Calculated properties

BaAg2AlSe4 (space group I222, #23) | PET-MAD-S 1.6 (machine-learned potential) (remark: doubtful) | bulk modulus B0 46 GPa
MgHg3S3Se (space group R3m) | PET-MAD-S 1.6 (machine-learned potential) | bulk modulus B0 53 GPa
HfGaAl (space group P4/nmm, #129) | LDA | bulk modulus B0 126 GPa
CaSc2Zn9 (space group C2/m) | MACE-MPA-0 (machine-learned potential) | bulk modulus B0 70 GPa
MnNi3Ga (space group C2/c, #15) | r²SCAN (remark: doubtful) | bulk modulus B0 170 GPa
HfNb2WN4 (space group P-6m2, #187) | GGA-PBEsol | bulk modulus B0 334 GPa
Fe2PtNi6 (space group C2/m) | EAM (force field) | bulk modulus B0 179 GPa
SrCa2Zn2 (space group Cmmm, #65) | PET-OMAD-S (machine-learned potential) | bulk modulus B0 24 GPa
K2PdH6 (space group Fm-3m, #225) | r²SCAN | bulk modulus B0 17 GPa
Ti4CO3 (space group Pm-3m, #221) | GGA-PBEsol | bulk modulus B0 255 GPa
AlInSe2 (space group Cm) | rev-vdW-DF2 | bulk modulus B0 27 GPa
Fe2RhAu (space group I4/mmm, #139) | PET-OMat-S (machine-learned potential) | bulk modulus B0 149 GPa
La2NiGaSi2 (space group Imm2, #44) | PET-OMat-S (machine-learned potential) | bulk modulus B0 82 GPa
ordered Ba1.5Sr0.5CuAsO (space group Pm, #6) | r²SCAN | bulk modulus B0 54 GPa
PdRhRu12 (space group P2/m, #10) | MACE-MPA-0 (machine-learned potential) | bulk modulus B0 300 GPa
HfZr2N (space group Immm, #71) | GGA-PBEsol | bulk modulus B0 146 GPa